DFT results

With r2SCAN meta-GGA, we obtain for Mg3HgSSe3 (space group Amm2) an energy of formation of -1.18 eV per atom.

With PET-OMat-S+D3(BJ) (machine-learned potential), we obtain for YClBr2 (space group C2/m) an energy of formation of -2.33 eV per atom.